Computed values

compound  system  functional  remark  ¹⁷O quadrupole coupling C_Q (eQV_zz/h) [MHz]  asymmetry ηQ of the quadrupole coupling tensor
low-density amorphous structure of InGaZnO4 at 5.53 grams per cubic centimetre  O atom (bonded to 3 In and 1 Ga at 1.95 to 2.19 Å), quenched sample no. 3, free of defects  DFT (r2SCAN)  such values missed their lab check; a learned potential made the glass  -2.41  0.34